DFT results

Sr2ErCu2GaO7 in Ima2 by r2SCAN => elastic constant C11 176 GPa, elastic constant C12 65.7 GPa, elastic constant C13 61.9 GPa, elastic constant C22 236 GPa, elastic constant C23 84.0 GPa, elastic constant C33 266 GPa
BaPt₂Sn₂ in C2/m by r2SCAN => mean atoms-in-molecules (AIM) charge on Ba 1.36 e, mean atoms-in-molecules (AIM) charge on Pt -1.05 e, mean atoms-in-molecules (AIM) charge on Sn 0.37 e
6H-perovskite Ba₃CoSb₂O₉ by r2SCAN+U => mean atoms-in-molecules (AIM) charge on Ba 1.61 e, mean atoms-in-molecules (AIM) charge on Co 1.48 e, mean atoms-in-molecules (AIM) charge on Sb 2.96 e, mean atoms-in-molecules (AIM) charge on O -1.36 e
Mn₂SnO₄ (manganese orthostannate) in Imma by HSE06 => computed Eg^dir 1.64 eV, computed band gap with SOC 1.32 eV
W₂Mo₅Cr in P2/m by r2SCAN => formation energy per atom 0.07 eV atom⁻¹
La₇Rh₄Ir in Cm by r2SCAN => computed band gap with SOC 0.00 eV
Gd6MgSi2S14 in P3 by r2SCAN => magnetization M 0.00 μB per atom
TaNbPtAu in P4mm by r2SCAN => abs. cross section per particle volume (small sphere in water, 400–700 nm) 10 μm²/μm³, abs. cross section per particle volume (small sphere in water, 700–1350 nm) 4.6 μm²/μm³
LiCdWF8 in I-4 by r2SCAN+U => m*_DOS (electrons) 6.8 m0, NC (300 K) 4.4e+20 cm^-3, energy separation to the next conduction band of the same spin 1.15 eV, energy offset to the CBM of the other spin channel 0.20 eV, mh* 9.1 m0, density of states effective mass of holes 8.2 m0
BaCuPdF₆ in C2 by r2SCAN+U => magnetic polarization J 0.079 T
monoclinic aluminium niobate by r2SCAN shifted to the HSE06 gap => zero-frequency electronic refractive index 1.97, electronic part of the relative permittivity (εel) 3.88, index of refraction n for 589 nm light 2.01, optical birefringence (λ → ∞) 0.076, birefringence Δn at 589 nm 0.080, Abbe number 34
AgAlS₂ (silver aluminum disulfide) in R-3m by r2SCAN => m*_DOS (electrons) 1.2 m0, NC (300 K) 3.4e+19 cm^-3, ΔE to next CB 1.76 eV, mh* 0.75 m0, density of states effective mass of holes 3.0 m0, NV (300 K) 1.3e+20 cm^-3
ScZrSb in I4/mmm by r2SCAN => elastic constant C11 115 GPa, elastic constant C12 71.3 GPa, elastic constant C13 56.3 GPa, elastic constant C33 181 GPa, elastic constant C44 43.5 GPa, elastic constant C66 54.7 GPa
Ba₂Ni₂Sn₂N in C2/m by r2SCAN => elastic constant C46 4.6 GPa
Cs2CuZnCl6 in I4/mmm by r2SCAN+U+rVV10 => energy above hull (E_hull) 30 meV/atom, ρ_calc 3.91 g/cc
Na₂MgCoF₇ in Imma by r2SCAN+U => magnetization M 0.00 μB per atom
Ti₂Rh₅Si in Pbam by r2SCAN => formation energy per atom -0.94 eV atom⁻¹
RbNaMg2Sb2 in P4mm by r2SCAN+rVV10 => energy above hull (E_hull) 28 meV/atom, atomisation energy per atom 2.53 eV atom⁻¹, ρ_calc 3.55 g/cc, heat of formation with spin-orbit effects included -0.661 eV atom⁻¹
La3Ag3Bi4 in I-43d by r2SCAN+rVV10 => computed SOC-corrected minimum direct gap 0.56 eV
LiScTeS₄ in Imma by r2SCAN => formation energy per atom -1.11 eV atom⁻¹
Ca₃Pt₄Cd₈ in Fm-3m by r2SCAN => reflectance at 450 nm 44 %, reflectance at 550 nm 63 %, reflectance at 633 nm 66 %, reflectance at 650 nm 66 %
Cu2TiTe3 in C2/m by r2SCAN => compression modulus 46 GPa
RbBiCuBr₆ in P1 by r2SCAN+rVV10 => electron effective mass along b 8.1 m0
Zr₆Bi₂Te in Amm2 by r2SCAN => formation energy per atom -0.47 eV atom⁻¹